clean MgO(100), ligand transfer O* + TiF4 → O-TiF3* + F*, which hands F to a top Mg atom (originally bonded to 5 O), 1.41 nm² cell | r²SCAN+rVV10 (remark: not checked against measurements; a higher saddle may lie on the way; the saddle may be that of another motion) | activation barrier (from the adsorbed state): 2.40 eV | transition-state energy (relative to the separated reactants): -0.10 eV | reverse barrier: 0.00 eV
SiO2(101) (α-cristobalite, 4.9 single silanols/nm²), reaction Si-O-H* + AlMe3 → Si-O-AlMe2* + CH4 (next cycle's ligand exchange; following O-H* + SiCl4 → O-SiCl3* + HCl and then O-SiCl3* + H2O → O-SiCl2(OH)* + HCl and then O-SiCl2(OH)* + H2O → O-SiCl(OH)2* + HCl and then O-SiCl(OH)2* + H2O → O-Si(OH)3* + HCl; the grafted Si is bonded to one O of the surface), 1.63 nm² cell | HSE06-D3(BJ)//r²SCAN+rVV10 (remark: r2SCAN+rVV10 missed its lab check on barriers) | activation barrier (from the adsorbed state): 0.52 eV | transition-state energy (relative to the separated reactants): -0.66 eV | reverse barrier (from the adsorbed products): 1.58 eV
2×1-reconstructed Ge(100) with each dimer atom terminated by one H, reaction Ge-H* + Ti(OiPr)4 → Ge-Ti(OiPr)3* + iPrOH (ligand exchange on a hydrogen-ended surface), 1.28 nm² cell | HSE06-D3(BJ)//r²SCAN+rVV10 with a ωB97M-V cluster correction (remark: not checked against measurements; crowded by its periodic images; the saddle may be that of another motion) | activation barrier (from the adsorbed state): 0.93 eV | transition-state energy (relative to the separated reactants): -0.02 eV | reverse barrier (from the adsorbed products): 0.51 eV
unpassivated Co(0001) surface, reaction SiH2Cl* → SiH2* + Cl* (further dissociation; following SiH2Cl2 → SiH2Cl* + Cl*; the grafted Si is bonded to three Co of the surface), 0.84 nm² cell | rev-vdW-DF2//r²SCAN+rVV10 (remark: not checked against measurements) | activation barrier: 0.19 eV | reverse barrier: 0.36 eV